rutile TiO2 (#136), molybdenum substituting for titanium (Mo_Ti), total magnetic moment 1 μB for q = +1 and 2 μB for q = 0 by r2SCAN (remark: depends on the cell's size; the host also self-traps holes; such energies were too low in their lab check) → vertical photoluminescence energy for hole capture at charge 0 1.23 eV
ordered Sc0.125Al0.875N (#8), platinum substituting for aluminum (Pt_Al), alloy with ordered site occupancy, 2a crystallographic site with 4 adjacent nitrogen atoms, 1.91 Å away on average by DD-RSH-CAM → lowest stable charge state -3 e
the third intermediate in the aqueous cleavage of the Si-N bond of SiF3-NHSi(NH2)3 (a cluster model of silicon nitride) by acid hydrolysis with H3O⁺, 3 further explicit waters, etchant at 1 mol/L, associative path; at this point: adduct by B3LYP-D4/C-PCM → Si–N(leaving group) distance 1.967 Å, new Si–O bond length 1.659 Å, angle subtended at the central atom by the added group and the leaving group 88 °
H loss from CoH(PF3)4* to give Co(PF3)4* and H* on the Si-terminated (111) facet of CoSi2 already carrying 5.4 Cl adatoms per nm², cell cross-section 1.49 nm^2 by harmonic transition-state theory on rev-vdW-DF2 (remark: this method missed its lab check on clean surfaces' barriers; only an estimate, as no saddle converged; may be too fast, as any rise to the separated fragments isn't counted) → base-10 logarithm of the forward reaction rate constant in s⁻¹ at 200 °C 5.6, base-10 logarithm of the forward reaction rate constant in s⁻¹ at 300 °C 6.8, base-10 logarithm of the forward reaction rate constant in s⁻¹ at 400 °C 7.7, log10 of the reactive uptake coefficient at 300 °C, excluding site blocking by the layer -4.7